| crystal | system | theory | remark | result |
|---|---|---|---|---|
| Al at the Σ5 (310)[001] symmetric tilt grain boundary in fcc Cu | one solute atom per 0.81 nm² | DFT-PBEsol | the same calculation in r2SCAN missed its lab check | segregation energy at the most stable site, relative to a substitutional site in bulk Cu (negative = favorable segregation) -0.25 eV |
| amorphous In-Ga-Zn-O (In:Ga:Zn = 1:4:1) | Ga atom (bonded to 5 O; 3.64 Å from the defect) at interstitial H (charge -1; as H on metal; nearest metals Zn at 1.6 Å, Ga at 1.8 Å, Ga at 2.7 Å, Ga at 3.4 Å and Ga at 3.4 Å) | LAK on r²SCAN geometries | such values missed their lab check; a learned potential made the glass; usually not the lowest form at this charge | nuclear quadrupole coupling constant C_Q of ⁷¹Ga 15.4 MHz |
| gas-phase reaction Zr(NEt2)(OMe)3 → ZrH(OMe)3 + EtN=CHMe | - | r²SCAN-D4//PBE0-D3(BJ) | not checked against measurements; the saddle lies below the separated products | one-step activation enthalpy at 298 K 146.3 kJ mol⁻¹ |
| bare (110) face of molybdenum | reaction MoO2(acac)2 → C10H13MoO6* + H* (by C-H scission; MoO2(acac)2 = bis(acetylacetonato)dioxomolybdenum) at a full inhibitor layer of aniline (bound by aniline → C6H6N* + ½ H2; 2.6 per nm²), less one molecule per cell,, 1.54 nm² of surface per supercell | r²SCAN+rVV10 | - | dTS(C–H), reacting atoms 1.61 Å; dTS(H–Mo), reacting atoms 1.83 Å; dTS(C–Mo), reacting atoms 2.42 Å |